DFT results

According to DFT-r2SCAN, CoRu3 (P-6m2) has a μ_0M_s of 0.37 T and a Fermi-level spin polarization of -15 %.
According to DFT-r2SCAN, VRhIrPt (Pmmm) has a μ_0M_s of 0.12 T and a Fermi-level spin polarization of 42 %.
According to r²SCAN+U, NaSrVF6 (P312) has a μ_0M_s of 0.17 T.
At the DFT-r2SCAN level, Ra2EuMoO6 (Fm-3m) shows a μ_0M_s of 0.51 T and a Fermi-level spin polarization of 100 %.
At the DFT-r2SCAN level, Ce2YNi2Si2 (R-3m) shows a μ_0M_s of 0.096 T and a Fermi-level spin polarization of 55 %.
According to DFT-r2SCAN, Zr2Co15Ni2 (R-3m) has a μ_0M_s of 1.29 T and a Fermi-level spin polarization of -55 %.
At the DFT-r2SCAN level, Ti3CoAu (Cmcm) shows a μ_0M_s of 0.20 T and a Fermi-level spin polarization of 25 %.
According to r²SCAN+U, Rb3Y3PuO8 (R-3m) has a μ_0M_s of 0.17 T.
At the DFT-r2SCAN level, PdIn5S8 (F-43m) shows a μ_0M_s of 0.037 T and a Fermi-level spin polarization of -99 %.
According to r²SCAN+rVV10, Rb2RhCl6 (Fm-3m) has a μ_0M_s of 0.050 T and a Fermi-level spin polarization of -100 %.
According to DFT-r2SCAN, Na2UPuS4 (P2/m) has a μ_0M_s of 0.49 T and a Fermi-level spin polarization of 100 %.
According to DFT-r2SCAN, Sc2Se (Pnma) has a μ_0M_s of 0.080 T and a Fermi-level spin polarization of 1 %.
At the DFT-r2SCAN level, Cr2Ni3B6 (Amm2) shows a μ_0M_s of 0.023 T and a Fermi-level spin polarization of -10 %.
According to DFT-r2SCAN, YAg3Ti4O12 (Im-3) has a μ_0M_s of 0.11 T and a Fermi-level spin polarization of -100 %.
According to r²SCAN+rVV10, Lu6CoBr10 (P-1) has a μ_0M_s of 0.024 T.
At the DFT-r2SCAN level, Fe5Ga3Sn2 (Cmcm) shows a μ_0M_s of 0.90 T and a Fermi-level spin polarization of -42 %.